## KHoC₂O₆ [#15], neutral Ho-site vacancy, Ho-rich
r²SCAN results
change in net magnetisation with 4f moments omitted: 3 μB

## Er₂Si₂O₇ [#12], neutral Si-site vacancy, Si-rich
r²SCAN results
change in net magnetisation with 4f moments omitted: 0.0 μB